First-principles data

face-centered cubic Pd; revPBE+D3; spin magnetic moment of Pd 0.00 Bohr magnetons